crystal, system, functional, isotropic hyperfine parameter a for ¹¹B [MHz], dipolar hyperfine coupling T of ¹¹B (A∥ = a_iso + 2T) [MHz], nuclear quadrupole coupling constant of ¹¹B [MHz], spin density integrated over the atom's Voronoi cell [electrons]
cubic boron nitride, "Cr(B) center, charge +1, spin 1, about Td symmetry, nucleus: B with 4 N at 1.56 to 1.57 Å, 4.43 Å from the atom with the most spin, mean of 12 alike", DD-PBE0 on HSE06 geometries, -0.01, 0.28, 0.17, 0.000